ZrRuRhAl (F-43m) by r2SCAN -> ρ 8.69 g/cm3, decomposition energy ΔE_d (compound minus competing phases) -22 meV atom⁻¹, cohesive energy of the solid 6.22 eV per atom, DOS at the Fermi level 0.05 per eV per atom
Ag4Li2Te3 (P-3m1) by r²SCAN+D4 -> ρ 6.37 g/cm3, decomposition energy ΔE_d (compound minus competing phases) 35 meV atom⁻¹
molybdenum diboride (R-3m) by optB86b-vdW -> ρ 6.81 g/cm3, decomposition energy ΔE_d (compound minus competing phases) 99 meV atom⁻¹, DOS at the Fermi level 0.14 per eV per atom; vs observed: MoB2 (phase not stated): density 7.78 g/cm³ (X-ray density)
Cu3KS2 (R-3m) by r²SCAN+rVV10 -> ρ 3.44 g/cm3, decomposition energy ΔE_d (compound minus competing phases) 49 meV atom⁻¹, cohesive energy of the solid 3.78 eV per atom; vs observed: Cu3KS2 (CsAg3S2 type, C2/m): density 4.46 g/cm³ (X-ray density, X-ray diffraction)
HgPbS (P21/m) by r²SCAN+rVV10 -> ρ 8.44 g/cm3, decomposition energy ΔE_d (compound minus competing phases) 149 meV atom⁻¹, cohesive energy of the solid 2.58 eV per atom
Sr2Ir (Fm-3m) by r2SCAN -> ρ 6.51 g/cm3, decomposition energy ΔE_d (compound minus competing phases) 156 meV atom⁻¹, cohesive energy of the solid 3.68 eV per atom, DOS at the Fermi level 1.02 per eV per atom
Mn2CoKO6 (P-1) by r²SCAN+U -> ρ 4.48 g/cm3, decomposition energy ΔE_d (compound minus competing phases) 45 meV atom⁻¹
calcium metavanadate (C2/m) by r2SCAN -> ρ 3.10 g/cm3, decomposition energy ΔE_d (compound minus competing phases) -11 meV atom⁻¹, cohesive energy of the solid 5.98 eV per atom
2H-niobium(IV) selenide, no spin by r²SCAN+D4 -> ρ 6.23 g/cm3, DOS at the Fermi level 0.926 per eV per atom; vs observed: NbSe2 (P63/mmc): density 6.3 g/cm³
BeScAlSnO6 (Pna21) by r2SCAN -> ρ 4.80 g/cm3, cohesive energy of the solid 6.01 eV per atom
Ti3Ge (I-4) by r2SCAN -> ρ 5.36 g/cm3, decomposition energy ΔE_d (compound minus competing phases) 16 meV atom⁻¹, cohesive energy of the solid 4.97 eV per atom, DOS at the Fermi level 0.82 per eV per atom
Cu2BaO4 (Fmmm) by r²SCAN+U -> ρ 4.98 g/cm3, decomposition energy ΔE_d (compound minus competing phases) 5 meV atom⁻¹
Tl2ZnSiP4 (I-42m) by r2SCAN -> ρ 5.69 g/cm3, decomposition energy ΔE_d (compound minus competing phases) 144 meV atom⁻¹, cohesive energy of the solid 3.07 eV per atom
3R-RhAgO2 by r2SCAN -> ρ 7.90 g/cm3, cohesive energy of the solid 4.20 eV per atom
Be17Ag2S18 (P-421m) by r2SCAN -> ρ 2.89 g/cm3, decomposition energy ΔE_d (compound minus competing phases) 31 meV atom⁻¹, cohesive energy of the solid 4.44 eV per atom
GaScTeO6 (P42nm) by r2SCAN -> ρ 5.63 g/cm3, decomposition energy ΔE_d (compound minus competing phases) 29 meV atom⁻¹, cohesive energy of the solid 5.07 eV per atom
Na4TeO5 (I4) by r2SCAN -> ρ 3.94 g/cm3, cohesive energy of the solid 3.74 eV per atom
hexagonal Y3Si5 by r2SCAN -> ρ 4.26 g/cm3, decomposition energy ΔE_d (compound minus competing phases) 19 meV atom⁻¹, cohesive energy of the solid 5.17 eV per atom, DOS at the Fermi level 0.34 per eV per atom
Sc8N7 (Fm-3m) by r2SCAN -> ρ 4.16 g/cm3, decomposition energy ΔE_d (compound minus competing phases) 14 meV atom⁻¹, cohesive energy of the solid 6.41 eV per atom, DOS at the Fermi level 0.18 per eV per atom
YLa2 (P63/mcm) by PBEsol -> ρ 6.10 g/cm3, decomposition energy ΔE_d (compound minus competing phases) 36 meV atom⁻¹, DOS at the Fermi level 1.42 per eV per atom
BeNaN (R3m) by vdW-DF3-opt2 -> ρ 2.39 g/cm3, decomposition energy ΔE_d (compound minus competing phases) 128 meV atom⁻¹
As2TeO8 (Cc) by r²SCAN+rVV10 -> ρ 5.16 g/cm3, decomposition energy ΔE_d (compound minus competing phases) 33 meV atom⁻¹, cohesive energy of the solid 4.00 eV per atom
Bi6Ba5O18 (C2/c) by r2SCAN -> ρ 7.71 g/cm3, decomposition energy ΔE_d (compound minus competing phases) 9 meV atom⁻¹, cohesive energy of the solid 4.42 eV per atom, DOS at the Fermi level 0.09 per eV per atom
CdLiBSe3 (Cc) by r²SCAN+rVV10 -> ρ 4.69 g/cm3, decomposition energy ΔE_d (compound minus competing phases) 48 meV atom⁻¹, cohesive energy of the solid 3.52 eV per atom
NbTiBaRbO6 (Imm2) by r2SCAN -> ρ 5.70 g/cm3, cohesive energy of the solid 6.14 eV per atom
Zr8Mg3N11 (R-3m) by r2SCAN -> ρ 6.15 g/cm3, decomposition energy ΔE_d (compound minus competing phases) 43 meV atom⁻¹, cohesive energy of the solid 6.45 eV per atom, DOS at the Fermi level 0.17 per eV per atom
alpha-TiY2O5 by r²SCAN+rVV10 -> ρ 4.78 g/cm3, decomposition energy ΔE_d (compound minus competing phases) -12 meV atom⁻¹, cohesive energy of the solid 7.27 eV per atom
Zr4O5N2 (I4cm) by r2SCAN -> ρ 5.97 g/cm3, decomposition energy ΔE_d (compound minus competing phases) 1 meV atom⁻¹, cohesive energy of the solid 7.36 eV per atom
Ga4SnTe9 (P4) by r²SCAN+rVV10 -> ρ 5.81 g/cm3, decomposition energy ΔE_d (compound minus competing phases) 25 meV atom⁻¹, cohesive energy of the solid 3.02 eV per atom
Y2ScH3O3 (Imm2) by r2SCAN -> ρ 4.43 g/cm3, decomposition energy ΔE_d (compound minus competing phases) 40 meV atom⁻¹, cohesive energy of the solid 5.52 eV per atom
Hf2O3 (P-4m2) by r2SCAN -> ρ 12.25 g/cm3, decomposition energy ΔE_d (compound minus competing phases) 108 meV atom⁻¹, cohesive energy of the solid 7.57 eV per atom, DOS at the Fermi level 0.12 per eV per atom
BeZnS2 (Pmn21) by r2SCAN -> ρ 3.41 g/cm3, decomposition energy ΔE_d (compound minus competing phases) 25 meV atom⁻¹, cohesive energy of the solid 3.87 eV per atom